{"compound": "amorphous InGaZnO4 (cooled at 270 K/ps)", "system": "Ga atom (bonded to 4 O; 3.48 Å from the defect) at an O vacancy (charge 0; the missing O was bonded to 1 In, 1 Ga and 1 Zn; nearest metals Zn at 1.3 Å, Ga at 2.0 Å, In at 2.4 Å, Ga at 3.2 Å and Ga at 3.5 Å)", "method": "LAK on r2SCAN geometries", "remark": "such values missed their lab check; a learned potential made the glass", "C_Q(⁷¹Ga) [MHz]": -22.3}